First-principles data

the Ca-Hf-Pt compound CaHfPt2 in Amm2, No. 38 was studied in DFT (PBEsol), where its D(E) averaged from about 0.2 eV below to about 0.2 eV above E_F equals 0.495 states/eV per atom and its average v_F equals 4.659 10⁵ m/s. B2 MnNi was studied in WC, where its D(E) averaged from about 0.2 eV below to about 0.2 eV above E_F equals 0.752 states/eV per atom, its electron spin polarization in an energy window around E_F equals -65.27 % and its highest spin moment of any atom equals 3.423 Bohr magnetons. The (100) surface of ReCoB in Pnma (8.3 Å film) was studied in DFT (PBEsol), where its D(E) averaged from about 0.2 eV below to about 0.2 eV above E_F equals 0.850 states/eV per atom. Within DFT-LDA, the (11-20) face of CdNiO2 (cadmium nickel oxide) in P3m1, No. 156 (thickness t = 8.1 Å) is found to have a D(E) averaged from about 0.2 eV below to about 0.2 eV above E_F of 0.594 states/eV per atom, an electron spin polarization in an energy window around E_F of -63.33 % and a highest spin moment of any atom of 1.400 Bohr magnetons. B2 CuPd in Pm-3m, No. 221 was studied in WC (remark: doubtful), where its D(E) averaged from about 0.2 eV below to about 0.2 eV above E_F equals 0.713 states/eV per atom. A sheet of NbWS4 (niobium tungsten sulfide) in Pmma, No. 51 (2 monolayers) was studied in PBE+D3(BJ), where its D(E) averaged from about 0.2 eV below to about 0.2 eV above E_F equals 0.467 states/eV per atom. The (0 1 0) face of CrB-type zirconium monosilicide (thickness t = 9.9 Å) was studied in DFT (PBEsol), where its D(E) averaged from about 0.2 eV below to about 0.2 eV above E_F equals 0.923 states/eV per atom. Within DFT (PBEsol), the Au-Ag compound AuAg in P-6m2, No. 187 (remark: doubtful) is found to have a D(E) averaged from about 0.2 eV below to about 0.2 eV above E_F of 0.298 states/eV per atom. the Ti-W compound TiW in P21/m, No. 11 was studied in DFT-LDA, where its D(E) averaged from about 0.2 eV below to about 0.2 eV above E_F equals 1.243 states/eV per atom and its average v_F equals 3.233 10⁵ m/s. the Fe-Co-Al compound Fe2CoAl in P4/mmm, No. 123 was studied in DFT (PBEsol), where its D(E) averaged from about 0.2 eV below to about 0.2 eV above E_F equals 0.929 states/eV per atom, its average v_F equals 2.441 10⁵ m/s, its electron spin polarization in an energy window around E_F equals -58.58 %, its shear modulus (VRH average) equals 61.85 GPa, its modulus of elasticity (Hill average) equals 166.7 GPa and its stiffness matrix element C11 equals 264.8 GPa. Within DFT (r2SCAN), the (0 0 1) face of rock salt yttrium arsenide in Fm-3m, No. 225 (thickness t = 23.0 Å) is found to have a D(E) averaged from about 0.2 eV below to about 0.2 eV above E_F of 0.055 states/eV per atom. The (1 1 1) face of ordered Mg0.25Cd0.75 in Pm-3m, No. 221 (thickness t = 5.1 Å) was studied in PBE+D3(BJ), where its D(E) averaged from about 0.2 eV below to about 0.2 eV above E_F equals 0.329 states/eV per atom. Si2CGe in P-4m2 was studied in DFT (PBE), where its D(E) averaged from about 0.2 eV below to about 0.2 eV above E_F equals 0.109 states/eV per atom. Within DFT (PBE), Cu5Al in C2/m is found to have a D(E) averaged from about 0.2 eV below to about 0.2 eV above E_F of 0.292 states/eV per atom. Within DFT (PBEsol), the (0 1 0) face of titanium monosilicide in Cmmm, No. 65 (thickness t = 22.7 Å) is found to have a D(E) averaged from about 0.2 eV below to about 0.2 eV above E_F of 0.610 states/eV per atom. The (1 0 0) face of TiNiSi2 (titanium nickel silicide) in Pmn21, No. 31 (thickness t = 9.5 Å) was studied in revPBE, where its D(E) averaged from about 0.2 eV below to about 0.2 eV above E_F equals 0.484 states/eV per atom.